Computed values

compound & space group & method & result \\
\hline
B2 ScPt(110) & No. 221 & r2SCAN+rVV10 & specific surface energy 1.5 J m-2 \\
orthorhombic MgCd$_2$Se$_3$ & No. 44 & r2SCAN & r2SCAN high-frequency relative permittivity 5.54 \\
triclinic LaB$_2$O$_4$Cl & No. 2 & r2SCAN & density 3.98 g/cm³; energy above the lowest-energy combination of other phases -4 meV atom⁻¹; cohesive energy per atom 6.58 eV atom⁻¹ \\
triclinic Sr$_6$Nb$_2$O$_{11}$ & No. 1 & r2SCAN & mean atomic volume 15 Å^3/atom \\